First-principles data

MnPdNiGa (No. 119) was studied in SCAN, where its theoretical electronic band gap equals 0.00 eV.